Calculated properties

Pt₂CaO₄ in P4₂/mmc, no. 131, (110) face, top layer half a layer of CaO₂, then Pt and 2 O; r2SCAN; surface energy per unit area: 0.84 J/m2
Co₄Mn₃Ge in I4/mmm, no. 139, (101) face, top layer half a layer of Ge, then Co; r2SCAN; surface energy per unit area: 2.46 J/m2
Ti₂CsCl₇ in P2₁/m, no. 11, (100) face, top layer Cs, then Cl; r2SCAN+U+rVV10; surface energy per unit area: 0.17 J/m2
Rh4In3Ga in P4/mmm, (001) surface, ending in half a plane of In over Rh and In; r2SCAN; surface energy per unit area: 1.62 J/m2
YVO4 in Cmcm, (112) surface, ending in O over O; r2SCAN; surface energy per unit area: 0.71 J/m2
zircon-type YbPO₄, (110) face, top layer 2 O, then YbP; r2SCAN; surface energy per unit area: 1.06 J/m2
NaFe(SO₄)F·2H₂O in P2₁/m, no. 11, (101) face, top layer 2 H, then 2 H, 2 O, O and NaS; r2SCAN+U; surface energy per unit area: 0.24 J/m2
MgAg₂GeS₄ in I4̄, no. 82, (110) face, top layer half a layer of AgMg, then S; r2SCAN; surface energy per unit area: 0.60 J/m2
Sc₂Se₃ in C2/m, no. 12, (101̄) face, top layer Sc₂Se₃, then Sc₂Se₃; r2SCAN; surface energy per unit area: 0.48 J/m2
MnSrSb₂ in P4/nmm, no. 129, (102) face, top layer MnSb, then Sr; r2SCAN+rVV10; surface energy per unit area: 0.65 J/m2
CaHgPb in P63/mmc, (10-10) surface, ending in HgPb over 2 Ca; r2SCAN; surface energy per unit area: 0.64 J/m2
Ag2Te4O11 in P-1, (010) surface, ending in half a plane of O over half a plane of O and O; r2SCAN; surface energy per unit area: 0.75 J/m2
InSbS₄ in P2/m, no. 10, (001) face, top layer 2 S, then InSb; r2SCAN+rVV10; surface energy per unit area: 0.15 J/m2
Sr₂GeN₂ in P4₂/mbc, no. 135, (100) face, top layer Ge, then N; r2SCAN; surface energy per unit area: 0.93 J/m2
Hf2CuSb3 in P-4m2, (001) surface, ending in Sb over Hf; r2SCAN; surface energy per unit area: 0.70 J/m2
SnGeO₃ in P2₁/c, no. 14, (210) face, top layer 2 O, then Sn₂Ge₂; r2SCAN+rVV10; surface energy per unit area: 0.24 J/m2
antiperovskite InLa₃N in Pm3̄m, no. 221, (111) face, top layer half a layer of N, then La₃In; r2SCAN+rVV10; surface energy per unit area: 1.23 J/m2
cubic antiperovskite PbCa₃O, (111) face, top layer half a layer of O, then Ca₃Pb; r2SCAN; surface energy per unit area: 1.08 J/m2
Ga₂Mo₂C in P6₃/mmc, no. 194, (0001) face, top layer Ga, then Mo; r2SCAN; surface energy per unit area: 1.85 J/m2
V2O3 in C2/c, (100) surface, ending in O over V; r2SCAN+U; surface energy per unit area: 1.33 J/m2
PdLa₂BaO₅ in P4/mbm, no. 127, (100) face, top layer La, then 2 O; r2SCAN; surface energy per unit area: 1.42 J/m2
Sr2PdIrO6 in C2/m, (31-1) surface, ending in O over O, O and Sr2PdIr; r2SCAN; surface energy per unit area: 1.00 J/m2
AgAsSeS in Pm, no. 6, (010) face, top layer half a layer of AgSe, then AsS; r2SCAN; surface energy per unit area: 0.34 J/m2
CdSb₂ in Pna2₁, no. 33, (110) face, top layer Cd, then CdSb₂; r2SCAN+rVV10; surface energy per unit area: 0.43 J/m2